AM05 predicts that a (110) film of TiFe (about 12 Å thick) has a density of states within about 0.2 eV of the Fermi energy of 0.726 states/eV per atom.
r²SCAN predicts that gamma-MoNi₃ has a density of states within about 0.2 eV of the Fermi energy of 0.760 states/eV per atom.
r²SCAN predicts that rock-salt GeC (Fm-3m) has a density of states within about 0.2 eV of the Fermi energy of 0.387 states/eV per atom and a ⟨vF⟩ of 7.159 10⁵ m/s.
GGA-PBEsol predicts that the Mn₂CoNi(110) surface (No. 123) (6.1 Å thick layer) has a density of states within about 0.2 eV of the Fermi energy of 1.108 states/eV per atom, a degree of spin polarisation around EF of 21.53 % and a largest local spin magnetic moment μ_spin of 3.283 μB.
r²SCAN predicts that the (110) surface of HfZr2N3 (I4/mmm) (4.5 Å film) has a density of states within about 0.2 eV of the Fermi energy of 0.446 states/eV per atom.
revPBE gives the Sn₂GeSi(010) surface (No. 8) (11.0 Å thick layer) (remark: doubtful) a density of states within about 0.2 eV of the Fermi energy of 0.385 states/eV per atom.
r²SCAN predicts that face-centered cubic Ti has a density of states within about 0.2 eV of the Fermi energy of 1.555 states/eV per atom and a ⟨vF⟩ of 3.516 10⁵ m/s.
WC gives the θ-TaN(112̄0) surface (4.4 Å thick layer) a density of states within about 0.2 eV of the Fermi energy of 0.983 states/eV per atom.